First-principles data

VS$_2$ (No. 64), isolated sheet, number of layers: 2; rev-vdW-DF2; electron work function: 6.19 eV
Ir2Pt6GeSi7 (Pm), neutral Si vacancy (site 2 of 7), 32-atom cell; r2SCAN+D3(BJ)-ATM; D(E) averaged from about 0.4 eV below to about 0.4 eV above E$_F$: 0.233 states/eV per atom